Calculated properties

According to harmonic transition-state theory on rev-vdW-DF2, *CH3NC(CH3)NCH2 decomposition to *CH3NC(CH3)N + *CH2 over the Ni/Si-terminated (010) facet of NiSi (lattice constants b < a < c) (remark: this method missed its lab check on barriers) has a decadic logarithm of the forward rate coefficient in s⁻¹ at 200 °C of 0.0, a decadic logarithm of the forward rate coefficient in s⁻¹ at 300 °C of 2.5, a decadic logarithm of the forward rate coefficient in s⁻¹ at 400 °C of 4.3, a log10 of the reverse rate constant in s⁻¹ at 300 °C, per site at unit coverages of 0.1 and a log10 of the probability of reaction per surface impingement from the gas at 300 °C of 0.0. At the PBEsol on HSE06 geometries level, Ca at the Hf position neighboring N at the O position (CaHf–NO) in m-HfO2 (charge 0, spin 1/2, on the O site with 3 Hf at a mean 2.08 Å, about C1 symmetry, nucleus: O with 4 Hf at 2.15 to 2.27 Å, 3.6 Å from the atom with the most spin) shows a Fermi contact hyperfine coupling a_iso of ¹⁷O of -3.17 MHz, an axial component of the ¹⁷O hyperfine tensor, (A∥ − A_iso)/2 of -1.29 MHz, a ¹⁷O nuclear quadrupole coupling e²Qq/h of -0.79 MHz and an atomic spin population (Voronoi partitioning) of 0.007 electrons. At the r2SCAN+rVV10 level, the band of the symmetric N-H stretch of NH2 bonded to Si (2 modes per cell) at the reacting site before the step N-H* + SiMe3(NMe2) → N-SiMe3* + HNMe2 on amorphous Si3N4 with 4.3 NH2 and 4.3 NH per nm² (1.2 nm² cell) (remark: one small patch, and a learned potential made the glass) shows a ⟨d⟩ of the stretching bonds of 1.013 Å and a Cartesian spring constant between the bonded atoms along the internuclear axis of 41.3 eV/Å². According to DFT (r2SCAN), interstitial O paired with Ti substituting for Ru in hexagonal Ru in No. 194 (supercell size: 96 sites) (remark: not checked against measurements) has an E_bind for the most energetically favourable geometry found (positive if bound) of 1.051 eV. At the RPBE//rev-vdW-DF2 level, Cu(vtms) adsorbed on Al/Cu-terminated η2-CuAl(001) (axes b < c < a) (vtms: vinyltrimethylsilane, SiC5H12) (remark: the same calculation in rev-vdW-DF2 missed its lab check) shows an E_f (vs. Cu(s), CH4(g), SiH4(g), H2(g)) of 3.59 eV. According to ωB97X-D3(BJ), an intermediate of the gas-phase ligand exchange Al(C2H5)2(CH3) + Al(CH3)3 → Al(C2H5)(CH3)2 + Al(C2H5)(CH3)2 (singlet, with both the old and the new bonds) has an entropy minus the summed entropies of the isolated reactants, all at 1 bar and 298 K of -213.1 J/(mol K), a length of the additional Al–Al bond between the two reactants of 2.54 Å, a Mayer bond index of the additional Al–Al bond between the reactant fragments of 0.22 and a net Hirshfeld charge on the first reactant moiety of 0.01 e. At the r2SCAN with semicore states level, an O atom (bonded to 3 In and 1 Ga at 1.97 to 2.27 Å) in non-crystalline In-Ga oxide of metal composition In:Ga = 1:1 (melt-quench model no. 7, without defects) (remark: such values missed their lab check; a learned potential made the glass) shows a ¹⁷O C_Q of 1.18 MHz. According to HSE06 ΔSCF on r2SCAN+rVV10 geometries, an F atom (bonded to C; F-C 1.37 Å; one of 3 alike) of intact adsorbed hexafluoroacetylacetone (enol) on bare (100) face of MgO (adsorbed at an areal density of 0.71/nm²) (remark: not checked against measurements; at best metastable, as a reacted form is lower; a bond of the surface opens) has a core-level F 1s binding-energy shift relative to F bonded to C in gaseous Hhfac, a mean over 3 such atoms of -2.40 eV. At the rev-vdW-DF2 level, a single Sn adatom on 4H-SiC(0001), with one H on each top Si atom (unreacted with the surface) (remark: the same calculation in r2SCAN+rVV10 missed its lab check; the program warned about an electronic state) shows an energy gain on adsorption of an isolated atom, E(slab) + E(free atom) − E(adatom/slab) of 0.49 eV. At the RPBE//rev-vdW-DF2 level, the reaction Ta((CH3)3CN)(N(CH3)2)2(NH2)* + H* → Ta((CH3)3CN)(N(CH3)2)(NH2)* + HN(CH3)2* on N-terminated ε-TaN(10-11) shows an activation energy relative to the separately adsorbed reactants of 1.81 eV. According to RPBE//rev-vdW-DF2, loss of a C atom from CCHCHCCCHCHC* to the Ir(100) surface, leaving CHCHCCCHCHC* + C* (remark: not checked against measurements) has an energy of reaction with all species adsorbed separately of -0.43 eV. At the PBE0-D3(BJ) on r2SCAN+rVV10 geometries level, the reaction Al-O + HCl → Al-Cl + H-O of one molecule with one Al-O bond in Al2SiO5 in the amorphous state (lowest among the bonds of this kind examined) (remark: the same calculation in r2SCAN+rVV10 missed its lab check on reaction energies; a learned potential made the glass; the search is unsure in glasses with a metal; the attacked bond doesn't fully break) shows an energy of reaction from the separated gas molecule and glass, negative when energetically favored of -1.20 eV.